With r2SCAN+rVV10, we obtain for a Pd(001)/ZrO2-terminated BaZrO3(001) stack a spacing of 2.23 Å.

Calculations on the Ga3Be–a-ZrO2 interface with r2SCAN meta-GGA (remark: a learned potential made the glass; this method failed a lab check: effective work function on HfO₂) yield an effective work function of 3.92 eV.

With r2SCAN+rVV10 with HSE06 band edges, we obtain for cubic HfC(100) deposited on monoclinic HfZrO4(001) [ferroelectric hafnia (100)] (remark: this method failed a lab check: a barrier's change between two metals on one substrate) an electron barrier of 2.15 eV and a hole barrier of 3.57 eV.

Calculations on Cmcm CsCuO(010) on R-3m CuInO2(01-12), fit 2 with r2SCAN+rVV10 with HSE06 band edges yield a valence offset (film less substrate) of -0.570 eV and a conduction offset (film less substrate) of -0.0693 eV.